Calculated properties

O vacancy filled by one H in amorphous In-W-Zn oxide, In:W:Zn atomic ratio 3:1:2, 11 potential electron traps sampled, Fermi level at the conduction band bottom by HSE06 (relaxed in HSE06) (remark: a learned potential made the glass; not checked against measurements; single trapped electrons weren't searched, and may be lower in hybrids) → site fraction with stable q = +1 64 %, site fraction with stable q = -1 36 %